Calculated properties

According to r2SCAN+rVV10, rock salt GaN with Zn on 12.5% of the cation sites and Si on 12.5% of the cation sites (stress-free, one quasi-random Ga36Zn6Si6N48 cell) has a Bader charge of Ga (average) of 1.75 e, a Bader charge of Si (average) of 3.10 e, a Bader charge of Zn (average) of 1.22 e and a Bader charge of N (average) of -1.86 e.
At the transition-state theory on HSE06-D3(BJ)//r2SCAN+rVV10 level, the reaction O-H* + HfCpCl3 → O-HfCl3* + CpH (HfCpCl3 = trichloro(cyclopentadienyl)hafnium) on amorphous TiO2 surface with an OH density of 4.1 nm⁻² (surface cell area 1.46 nm², p = 10 Pa) (remark: r2SCAN+rVV10 missed its lab check on sticking probabilities; one patch of a glass that a learned potential made; with estimated vibrations) shows a base-10 logarithm of the unimolecular rate constant from the adsorbed state in s⁻¹ at 250 °C of 1.5.
According to PBEsol ΔSCF on r2SCAN+rVV10 geometries, a Mo atom (in Cl2Mo; bonded to 2 Cl, and to 4 Ru of the surface) of the adsorbed product of the step MoCl3* → MoCl2* + Cl* (earlier: MoCl5 dissociates at its bond to Cl, then the fragment gives Cl to the face) on bare Ru(0001) (coverage 0.99 per nm²) (remark: not checked against measurements; the product may have lower forms; less sure for a transition metal in a compound) has a Mo 3d5/2 binding energy plus the adsorbate-free surface's work function minus the 3d5/2 binding energy of Mo bonded to 6 C in gaseous molybdenum hexacarbonyl of -1.58 eV.
According to transition-state theory on r2SCAN+rVV10, the reaction HfCp(NMe2)3 → C11H22HfN3* + H* (by C-H scission; HfCp(NMe2)3 = (cyclopentadienyl)tris(dimethylamido)hafnium) at a full inhibitor layer of 1,3-dimethylimidazol-2-ylidene (bound by IMe → C5H7N2* + ½ H2; 3.4 per nm²), less one molecule per cell, on clean (110) surface of tungsten (surface cell area 1.48 nm², p = 10 Pa) (remark: not checked against measurements; assumes that the H is carried off; with estimated vibrations) has a log10 of the site-normalized net reaction rate in s⁻¹ at 150 °C, with competing channels neglected of 3.7, a log10 of the site-normalized net reaction rate in s⁻¹ at 250 °C, with competing channels neglected of 1.8 and a log10 of the site-normalized net reaction rate in s⁻¹ at 350 °C, with competing channels neglected of 0.4.
According to r²SCAN, amorphous indium gallium oxide (In:Ga = 1:5 in atomic ratio) with interstitial oxygen (charge -2, as an oxide ion, with O bonded to Ga at 1.87 Å, Ga at 1.91 Å, Ga at 1.96 Å) (remark: a learned potential made the glass) has a harmonic wavenumber of the highest localised defect vibration (host immobilised) of 654 cm⁻¹ and a q_Bader of that O of -1.33 e.
According to r2SCAN + defect scattering theory, off-center substitutional Cl at the Y site in Al3Y [P63/mmc, #194] (remark: not checked against measurements; another form has nearly the same energy) has a Tr(Δρ0)/(3c) (c → 0) of 45.2 μΩ cm per at.%, an a-axis residual resistivity per atomic percent in the dilute limit of 57.4 μΩ cm per at.% and a Δρ0,c per at.% in the dilute limit of 20.7 μΩ cm per at.%.
According to ωB97M-V//ωB97X-D3(BJ), dissociative electron capture by gaseous SiH3(NSi2H6) to form the SiH3⁻ anion and neutral NSi2H6 (remark: not checked against measurements) has a thermochemical onset at 0 K of 3.23 eV.
At the r²SCAN level, metallic silver [Fm-3m, #225] (under uniaxial tension along [110], all other stress components relaxed) shows a ΔV/V0 at 8.8% tensile strain of 1.5 % and a ΔV/V0 at 10% tensile strain of 1.5 %.
According to transition-state theory on rev-vdW-DF2//r2SCAN+rVV10, bis(2,4-dimethylpentadienyl)ruthenium adsorbed on AlN(0001), with NH2 on three in four of the top Al atoms and NH3 on the rest (1.00 nm² cell) (remark: not checked against measurements; the polar slab has an unscreened field) has an Arrhenius Ea for molecular desorption at 250 °C of 0.51 eV, a log10 of the molecular desorption rate constant in s⁻¹ at 150 °C of 11.3 and a log10 of the molecular desorption rate constant in s⁻¹ at 250 °C of 12.5.
At the r2SCAN+rVV10 on r2SCAN geometries level, one excess Ba atom in hydrogenated a-SiCN at 39 at.% H (charge state 0, ground-state site in each structural model, averaged over models) (remark: not checked against measurements; the glass is a bond-switching model) shows a solution energy relative to bulk Ba of -1.47 eV and a dissolution energy with respect to a free Ba atom of -3.66 eV.
At the transition-state theory on rev-vdW-DF2 with r2SCAN+rVV10's prefactor level, a single Rh atom adsorbed on the pristine β-Si3N4(0001) surface (remark: the same calculation in r2SCAN+rVV10 missed its lab check on barriers; the surface is metastable, as it has a lower form) shows a site-to-site jump frequency per path along the easiest direction at 25 °C of 1.2e-24 s⁻¹, a site-to-site jump frequency per path along the easiest direction at 100 °C of 2.9e-17 s⁻¹, a site-to-site jump frequency per path along the easiest direction at 250 °C of 7.4e-09 s⁻¹ and a site-to-site jump frequency per path along the easiest direction at 400 °C of 0.00034 s⁻¹.
According to HSE06, a regular near-interface Si-Si bond in SiO2/Si(001) after Cl addition (model 2) (in the silicon, 1.9 Å away from interface 1) (remark: one site in one model; a lower state of another sort isn't counted; not checked against measurements) has a binding energy with respect to atomic Cl (positive = exothermic binding), q = 0 → 0 of 1.16 eV.
At the DD-r2SCAN level, a Li interstitial defect in alpha-quartz silicon(IV) oxide [P3221, #154] (N↑ − N↓ equivalent to 0 μB at q = +1 and 1 μB at q = 0) (remark: one charge is never the lowest (negative U); such values missed their lab check) shows a structural relaxation energy of the q = +1 state from the atomic positions of the q = 0 state of 3.32 eV, a HR factor, q = +1, starting at the q = 0 geometry of 88, an effective phonon energy ħΩ in charge state +1, along the +1/0 configuration coordinate of 35 meV, an effective phonon energy ħΩ in charge state 0, along the +1/0 configuration coordinate of 38 meV and a PL band width W(0 K) for hole capture by the 0 state of 0.85 eV.
According to vdW-DF2, trisilylamine adsorbed on bare Co(0001) (coverage 1.19 per nm², reacted: split into Si3NH8 (on Co) and H (on Co), 1 Si-H bond opened) (remark: the same calculation in r2SCAN+rVV10 missed its lab check; other products may be lower) has a reactive adsorption energy from the gas (negative if exothermic) of -0.88 eV.
According to rev-vdW-DF2//r2SCAN+rVV10, the reaction O(g) → O(surface) on H/Si0.5Ge0.5(100)-(2×1) (one H per dimer atom) + 3.3 O(ads) per nm² (simulation cell with a 1.23 nm² cross-section parallel to the surface) (remark: r2SCAN+rVV10 missed its lab check on metals; a rebuilt layer, which a real surface needn't reach; one random arrangement of the alloy) has an integral reaction energy at this coverage, averaged from zero coverage of -6.74 eV.
According to ωB97M-V/SMD//B3LYP-D4, the sixth intermediate in the aqueous cleavage of the Si-N bond of Si(OSiH3)(NH2)2-NHSiH3 (a cluster model of silicon oxynitride) by water (helped by H3PO4) (3 further explicit waters, etchant at 1 mol/L, associative path; at this point: adduct) has a WBI of the Si–N bond to the leaving group of 0.56, an IAO net charge q(Si) of the central atom of 1.81 e and a partial charge on the leaving nitrogen from intrinsic atomic orbital analysis of -0.98 e.
According to r²SCAN, Ir5Sn7 [I4mm, #107] (r2SCAN lattice parameters and atomic positions) has a ballistic-limit conductance per cross-sectional area, current crossing the (001) plane of 0.207 ×10¹⁵ S/m², a ballistic-limit conductance per cross-sectional area, current crossing the (100) plane of 0.276 ×10¹⁵ S/m², a ballistic-limit conductance per cross-sectional area, current crossing the (110) plane of 0.280 ×10¹⁵ S/m², a ballistic-limit conductance per cross-sectional area, current crossing the (101) plane of 0.242 ×10¹⁵ S/m² and a ballistic-limit conductance per cross-sectional area, current crossing the (111) plane of 0.254 ×10¹⁵ S/m².
At the transition-state theory on optB88-vdW//r2SCAN+rVV10 level, the reaction O-H* + Ru(tmm)(CO)3 → O-Ru(CO)3(tmm·H)* (Ru(tmm)(CO)3 = tricarbonyl(trimethylenemethane)ruthenium) on amorphous MoO3 with 4.1 OH per nm² (a model of molybdenum's native oxide) (1.46 nm² cell, gas at 10 Pa) (remark: r2SCAN+rVV10 missed its lab check on sticking probabilities; one patch of a glass that a learned potential made; the product can fall back, so it assumes a further step that takes 1 s) shows a log10 of the site-normalized net reaction rate in s⁻¹ at 150 °C, with competing channels neglected of -0.3, a log10 of the site-normalized net reaction rate in s⁻¹ at 250 °C, with competing channels neglected of -0.9, a log10 of the site-normalized net reaction rate in s⁻¹ at 350 °C, with competing channels neglected of -2.8 and a log10 of the site-normalized net reaction rate in s⁻¹ at 450 °C, with competing channels neglected of -4.2.
According to transition-state theory with Eckart tunneling on ωB97M-V//ωB97X-D3(BJ), the gas-phase reaction SiCl(CH3)3 + Si(NH2)(OSiH3)3 → Si(CH3)3(NHSi(OSiH3)3) + HCl (second reactant: a molecular model of an amino group on oxide; surface modeled: silicon oxynitride) (remark: not checked against measurements) has a log₁₀ of the second-order rate constant (cm³ molecule⁻¹ s⁻¹) in the infinite-pressure limit at 100 °C of -28.7, a log₁₀ of the second-order rate constant (cm³ molecule⁻¹ s⁻¹) in the infinite-pressure limit at 200 °C of -26.4, a log₁₀ of the second-order rate constant (cm³ molecule⁻¹ s⁻¹) in the infinite-pressure limit at 300 °C of -24.9 and a log₁₀ of the second-order rate constant (cm³ molecule⁻¹ s⁻¹) in the infinite-pressure limit at 400 °C of -23.8.
According to r2SCAN ΔSCF, S on Si's site next to S on Si's site in diamond cubic Si [Fd-3m] (charge +2, atom: S with 3 Si at 2.29 Å, part of the defect) (remark: such values missed their lab check, which had only other elements; one k-point can split like atoms by about 0.3 eV; less sure, as charge may have moved towards the hole) has a S 2p binding energy minus that of sulfur substituting for silicon in charge state 0 of 0.63 eV and a S 2p XPS shift due to final-state effects (referenced to sulfur substituting for silicon in the 0 charge state) of 0.44 eV.
According to r2SCAN+rVV10, polar orthorhombic HfO2 (space group 29) with a cation-site Ce fraction of 12.5% ((111) film, 0% epitaxial strain, one Hf28Ce4O64 SQS supercell) (remark: not checked against measurements) has a mean static relative permittivity at constant strain of 23.6, an ε⊥ (static, normal to the film plane, fixed strain) of 23.5, a mean optical dielectric constant of 5.03, a κ along the long axis a (static, fixed strain) of 20.8, an εb at fixed strain (static) of 25.1 and a κ along the polar axis c (static, fixed strain) of 24.9.
At the PBEsol level, Hf0.5Zr0.5O2:(Sc,P) in the polar Pca2₁ phase, on 3.12% and 3.12% of cation sites respectively (at zero stress, single quasirandom Hf15Zr15ScPO64 supercell without domain walls, tensor axes: 1 long axis, 3 along P (P = 0 in fluorite)) (remark: not checked against measurements) shows an e33 of -1.27 C m⁻², an e31 of -1.66 C m⁻², an e32 of -1.57 C m⁻², an e15 of -0.20 C m⁻² and an e24 of 0.69 C m⁻².
At the LDA level, wurtzite GaN co-doped with Zn (16.7% of cation sites) and Zr (16.7% of cation sites) ((0001) film, 0% epitaxial strain, one Ga32Zn8Zr8N48 SQS supercell) (remark: not checked against measurements) shows an ε11^S (static, ⊥ c) of 11.63 and a static relative permittivity εr along c at constant strain of 15.78.
At the r²SCAN level, an O atom (bonded to 1 In, 1 Ga and 1 Zn; to 2 In, 1 Ga and 1 Zn without the defect; 3.09 Å from the defect) at interstitial H (charge -1; as H on metal; nearest metals Zn at 1.7 Å, In at 1.9 Å, In at 2.6 Å, Zn at 2.7 Å and In at 3.0 Å) in amorphous In-Ga-Zn oxide (In:Ga:Zn = 2:1:1) (remark: such values missed their lab check; a learned potential made the glass; usually not the lowest form at this charge) shows a NQCC C_Q for ¹⁷O of 3.77 MHz and an asymmetry parameter of the nuclear quadrupole interaction of 0.87.